Calculated properties

| crystal | symmetry | system | theory | remark | result |
|---|---|---|---|---|---|
| Ru(acac)2(CO)2* → Ru(CH3C(O)CHC(CH2)O)(acac)(CO)2* + H* step on Ru(10-15) with 4.1 CH3 per 100 Å² preadsorbed | - | 1.69 nm² cell, acac: acetylacetonate | rev-vdW-DF2 | this method missed its lab check on clean surfaces' barriers; any barrier to entering the layer is left out | transition-state level on the energy profile, with the gas-phase reactant as zero -1.85 eV |
| zinc-blende SiGe | F-43m | Ag on Si's site, an ordered alloy, net spin 2 μB at charge +1 and 1 μB at charge 0 | DD-r²SCAN | the spin is unsure; such barriers missed their lab check, and real ones can be far lower | activation barrier for capture of a hole at charge 0, Marcus model 0.10 eV |